Calculated properties

CsCl-type cesium hydride, (110) face, 5.4 Å thick film by PBE+D3(BJ) (remark: doubtful: it includes the strain energy of another functional's geometry) => surface energy 0.23 J/m²